Calculated properties

Compound  Symmetry  Theory  E(lowest collinear) − E(spin spiral) [meV per magnetic atom]
Ba3Cr2Se6  R-3c  r2SCAN  0.2